First-principles data

A Ga atom (bonded to 4 O; 2.68 Å from the defect) at interstitial H (charge -1; as H on metal; nearest metals In at 1.8 Å, Ga at 2.7 Å, Zn at 2.8 Å, Ga at 3.1 Å and In at 3.3 Å) in amorphous InGaZnO4 of low density (4.75 g/cm³) was studied in HSE06 on r2SCAN geometries (remark: such values missed their lab check; a learned potential made the glass; usually not the lowest form at this charge), where its ⁷¹Ga quadrupolar coupling constant C_Q equals -14.9 MHz. Within PBEsol ΔSCF on r2SCAN+rVV10 geometries, a surface Si atom (bonded to 2 Si, and to O of the adsorbate; 1.4 Å below the adsorbate-free surface's top heavy atom) beside intact adsorbed MoO2Cl2 on F-terminated Si(100)-(2×1) (one F per dimer atom) (surface coverage 0.85 nm⁻²) (remark: its lab check passed, but had no case like this; a bond of the surface opens) is found to have a Si 2p3/2 core ionization energy (relative to the vacuum level of the surface with no adsorbate, calibrated using one experimental peak) of 106.16 eV and a Si 2p3/2 relative binding energy (substrate line set to zero) of 0.52 eV. Within DFT (r2SCAN), SiGe (F-43m) with Bi on 1.56% of the Ge sites (3.7×10²⁰ cm⁻³) (ordered alloy, periodic array of neutral dopants, at the undoped r2SCAN lattice, no spin-orbit coupling) (remark: not checked against measurements) is found to have an energy separation of the L valley from the lowest conduction band minimum in the undoped crystal of 0.421 eV and a conduction valley shift (EL − Ec)_doped − (EL − Ec)_undoped of -0.001 eV. Within DFT (r2SCAN), hexagonal wurtzite AlN containing lanthanum on 8.33% of cation sites, arranged as whole columns along [0001] (Al44La4N48 cell at zero stress, uniform ferroelectric switching through the h-BN-like structure) (remark: not checked against measurements) is found to have a polarization switching barrier of 313.4 meV per formula unit, an end-point energy difference of the switching path (final minus initial) at fixed dopant arrangement of 0.0 meV per formula unit and a spontaneous polarisation along c, taken as half the switched charge of 129.6 μC/cm2. Within ωB97M-V/C-PCM//B3LYP-D4, the aqueous reaction H2O + H16Si10 (SMILES [SiH2]1[SiH]2[SiH2][SiH]3[SiH2][SiH]1[SiH2][SiH]([SiH2]2)[SiH2]3) → H16OSi10 (SMILES O[Si]12[SiH2][SiH]3[SiH2][SiH]([SiH2][SiH]([SiH2]3)[SiH2]1)[SiH2]2) + H2 (in pure water, 1 M undissociated molecules, continuum solvation only) (remark: checked against only a few measurements) is found to have a reaction free energy at 25 °C of -44.7 kJ/mol. Substitutional vanadium on the aluminum site in AlN (aluminum nitride) (1×10^20 uncharged defects per cm³, each with 2 unpaired electrons) was studied in PBEsol (partly with r2SCAN force constants) + T-matrix and Boltzmann transport (remark: the same calculation in r2SCAN missed its lab check; leaves out scattering by the defect's spin or reorientation), where its average phonon-defect relaxation rate 1/τ at 2 THz, mass mismatch only equals 0.12 ns⁻¹, its average phonon-defect relaxation rate 1/τ at 3 THz, mass mismatch only equals 0.70 ns⁻¹, its average phonon-defect relaxation rate 1/τ at 4 THz, mass mismatch only equals 2.9 ns⁻¹, its average phonon-defect relaxation rate 1/τ at 6 THz, mass mismatch only equals 43 ns⁻¹, its average phonon-defect relaxation rate 1/τ at 8 THz, mass mismatch only equals 40 ns⁻¹ and its average phonon-defect relaxation rate 1/τ at 12 THz, mass mismatch only equals 32 ns⁻¹. substitutional Si on the Co site 0.1 Å beneath the Co/Si-terminated (100) surface of CoSi was studied in r2SCAN+rVV10 on rescaled rev-vdW-DF2 geometries (remark: the same calculation in rev-vdW-DF2 missed its lab check on pure metals; the slab may have a lower magnetic state; run without spin, though it may be magnetic), where its segregation energy E_seg with respect to the same type of site at a depth of 4.3 Å (negative if this site is favoured) equals -2.20 eV. Within DFT-PBEsol, coherently strained Zn on Hf(0001) (remark: the same calculation in r2SCAN+rVV10 missed its lab check on wetting) is found to have a ΔEf (ML 1) per atom vs. unstrained bulk metal, negative for wetting of -0.22 eV, a formation energy per atom of monolayer 2 relative to the unstrained bulk metal of 0.01 eV, a formation energy per atom of monolayer 3 relative to the unstrained bulk metal of 0.03 eV, a change in surface energy on adding the first monolayer, relative to the bulk metal of -0.41 J/m^2, an Eb per atom at 1 ML vs. free atoms (positive = bound) of 1.80 eV and an energy cost per atom of placing the first monolayer in the second layer, with the substrate's top layer above it of 0.40 eV. vacancy-compensated Eu-doped Pca2₁ Hf0.5Zr0.5O2, Eu on 6.25% of cation sites and vacancies on 1.56% of O sites (0 GPa, Hf15Zr15Eu2O63 quasirandom supercell, single configuration, single domain, 1-axis on the long axis, 3-axis on the polarization vector as defined from cubic fluorite) was studied in DFT (LDA) (remark: not checked against measurements), where its piezoelectric strain coefficient d33 equals -3.4 pm/V, its piezoelectric strain coefficient d31 equals -0.2 pm/V, its piezoelectric strain coefficient d32 equals -2.8 pm/V, its piezoelectric strain coefficient d15 equals -1.4 pm/V, its piezoelectric strain coefficient d24 equals 8.5 pm/V and its piezoelectric strain coefficient d33,f of a laterally clamped film, along c equals -4.50 pm/V. Within r2SCAN+rVV10, Ce-doped polar orthorhombic Hf0.5Zr0.5O2 (Pca2₁) with Ce on 6.25% of cation sites ((111) film, +3% biaxial strain, Hf15Zr15Ce2O64 SQS cell, homogeneous polarization switching via the tetragonal phase) (remark: the tetragonal structure is no minimum here, so the path may pass by others) is found to have a volume per cation site (TS) of 34.96 Å^3 and a theoretical E_gap (at the transition state) of 2.31 eV. The reaction Al(OCH3)* + F* + CH3OH(g) → Al(OCH3)2* + HF(g) at a top Al atom (originally bonded to 2 O and 2 F) on amorphous Al2O3 (7.2 F nm⁻²) (lateral cell area of 1.11 nm²) was studied in r2SCAN+rVV10 (remark: not checked against measurements; one patch of a glass that a learned potential made; the surface is metastable, as it has a lower form), where its reaction energy ΔE for taking up the ligand equals 0.57 eV. Within DFT (r2SCAN), an O atom (bonded to 2 Ga and 1 Zn at 1.85 to 1.96 Å) in amorphous In-Ga-Zn-O (In:Ga:Zn = 1:3:2) (defect-free, melt-quenched sample 3) (remark: such values missed their lab check; a learned potential made the glass) is found to have an oxygen-17 quadrupolar coupling C_Q of 3.84 MHz and an EFG asymmetry parameter η of 0.34. Within r2SCAN+rVV10//rev-vdW-DF2, the reaction Mo(cyclo[CCHCHCHCH])(Cp)* → Mo(Cp)* + cyclo[CCHCHCHCH]* on Mo(321) (remark: the same calculation in rev-vdW-DF2 missed its lab check) is found to have an activation barrier relative to the adsorbed reactant of 0.35 eV. the first transition state in the aqueous cleavage of the Si-O bond of Si(OH)3-OSi(OH)3 (a cluster model of SiO2) by water (helped by NH4⁺) (3 further explicit waters, etchant at 1 mol/L, associative path; at this point: Si-O forms) was studied in B3LYP-D4/C-PCM, where its Si–O_LG distance (LG: leaving group) equals 1.632 Å, its modulus of the imaginary frequency ωi equals 78 cm^-1, its forming Si–O bond distance equals 2.143 Å and its angle between the incoming and leaving groups at the reaction center equals 82 degrees. Within RPBE on r2SCAN+rVV10 geometries, a shorted metal-ferroelectric-metal structure of Pca2_1 ZrO2(001) with Ti-terminated TiN(111) as top and bottom electrodes (abrupt monodomain MFM stack, ferroelectric of 6 cation layers, rs-TiN strained to its lattice, P with respect to cubic fluorite) (remark: the same calculation in HSE06 missed its lab check; the film is so thin that its interfaces distort its middle; a band edge may be pinned at the Fermi level) is found to have an electron injection barrier at the electrode from which the polarization points away of 0.54 eV, an electron Schottky barrier height with polarization pointing toward the interface of 0.30 eV, a hole barrier height for polarization directed away from the interface of 3.34 eV and a hole barrier Φh at the interface with positive bound polarization charge of 3.59 eV. the gas-phase dissociation As(SiH3)3 → As(SiH3)2 + SiH3 was studied in CCSD(T)//ωB97X-D3(BJ) (remark: not checked against measurements), where its BDE(0 K) equals 2.84 eV. Within DFT (r2SCAN), an O atom (bonded to 3 Ga; to 4 Ga without the defect; 1.69 Å from the defect) at an O vacancy (charge +2; the missing O was bonded to 3 Ga; nearest metals Ga at 1.7 Å, Ga at 2.0 Å, Ga at 2.0 Å, Ga at 3.0 Å and Ga at 3.5 Å) in non-crystalline Ga2O3 (remark: not checked against measurements; a learned potential made the glass; includes a lasting rearrangement of the glass; without the cell's charged background, about 0.2 eV higher per unit of positive charge; with the core hole its sign may differ) is found to have an O 1s BE shift (initial state only) vs. mean O BE of the defect-free film of 0.14 eV and an O 1s BE shift (initial state only, same atom, defective minus pristine) of 0.29 eV. Within LAK on r2SCAN geometries, an O atom (bonded to 3 Ga; 3.87 Å from the defect) at an O vacancy (charge +2; the missing O was bonded to 3 Ga; nearest metals Ga at 2.1 Å, Ga at 2.6 Å, Ga at 2.7 Å, Ga at 3.1 Å and Ga at 3.4 Å) in amorphous In-Ga oxide (In:Ga = 1:5) (remark: such values missed their lab check; a learned potential made the glass; includes a lasting rearrangement of the glass) is found to have an oxygen-17 quadrupolar coupling C_Q of 4.49 MHz. Within HISS, the F dopant at the O site of amorphous In-Ga-O with cation ratio In:Ga = 2:1 (nearest neighbors of the original O atom: Ga (1.85 Å), In (2.17 Å), In (2.18 Å), Ga (2.23 Å)) (remark: a learned potential made the glass; not checked against measurements; one site in one model) is found to have an E_CBM - E(+/-) of -0.63 eV. C2H5* → C2H4* + H* on the Si-terminated tetragonal WSi2(112) surface was studied in rev-vdW-DF2, where its d(C–H) at the transition state for the bond being cleaved equals 1.66 Å, its ν‡ (magnitude of the imaginary frequency, fixed slab) equals 591 cm^-1, its net QTAIM charge on the adsorbate in the transition state equals -0.51 e and its change in forward activation energy on including zero-point energy equals -0.16 eV. the reaction MoH2(Cp)* → MoH2* + (Cp)* on Mo/N-terminated β-Mo2N(001) was studied in harmonic transition-state theory on optB88-vdW//rev-vdW-DF2 (remark: the same calculation in rev-vdW-DF2 missed its lab check on barriers; no saddle, and the path may rise further), where its lg(k_fwd/s⁻¹) at 200 °C equals -0.1, its lg(k_fwd/s⁻¹) at 300 °C equals 2.2, its lg(k_fwd/s⁻¹) at 400 °C equals 3.7 and its log10 of the backward rate constant in site⁻¹ s⁻¹ at 300 °C and unit coverages equals 7.3. an isolated pair of neutral Ni and Re atoms (lowest electronic state found, relative to the separate atoms) was studied in scalar-relativistic PBE0 (remark: not checked against measurements), where its interatomic potential at 0.8 Å equals 404.6 eV and its interatomic potential at 0.9 Å equals 234.4 eV. Within DFT (r2SCAN), an extra Al atom in amorphous HfO2 (charge +1, mean over cells) (remark: a learned potential made the glass; charge or spin leaves the guest in some cells) is found to have a Bader charge of Al at the start of migration of 1.98 e, an initial-state total magnetic moment for migration of 0 Bohr magnetons, a dNN(Al) in the initial state of migration of 1.81 Å and an E_strain of the glass (initial state of migration) of 5.70 eV. the bcc W(110) / Ir2Si-terminated MnP-type IrSi(101) junction (layers bottom-up, 15:4 surface cells, max. strain 2.4%, close-packed directions parallel) was studied in DFT (r2SCAN) (remark: this method missed its lab check; an idealized interface; a lower structure may exist), where its Wad (IrSi on W) equals 4.29 J/m^2.